Computed values

Task: estimate the ωB97M(2) with measured sublimation enthalpies result for the reaction MoCp(CO)2(NO)(g) + 1/6 (CH3)3CNH2(g) → Mo(s) + 1/6 CH3C(CH2)CH3(g) + 11/8 CH2CHCCH(g) + 3/2 CO2(g) + 7/12 N2(g) (remark: the same calculation in ωB97M-V missed its lab check).
Answer: enthalpy of reaction at 298 K 0.91 eV

Task: estimate the ωB97M-V with measured sublimation enthalpies result for the reaction Ru(C6H6)(tmm)(g) + 4 CH3CH(CH3)OH(g) → Ru(s) + 4 CH3C(CH3)O(g) + 5 C2H4(g) (tmm: trimethylenemethane) (remark: this method missed its lab check).
Answer: enthalpy of reaction at 298 K 1.55 eV

Task: estimate the ωB97M(2) with measured sublimation enthalpies result for the reaction Ir(EtCp)(cod)(g) + 9/2 H2(g) → Ir(s) + 15/2 C2H4(g) (cod: 1,5-cyclooctadiene) (remark: the same calculation in ωB97M-V missed its lab check).
Answer: enthalpy of reaction at 298 K 3.43 eV

Task: estimate the ωB97M(2) with measured sublimation enthalpies result for the reaction Rh(acac)3(g) + 12 O2(g) → Rh(s) + 15 CO2(g) + 21/2 H2(g) (acac: acetylacetonate) (remark: the same calculation in ωB97M-V missed its lab check).
Answer: enthalpy of reaction at 298 K -48.84 eV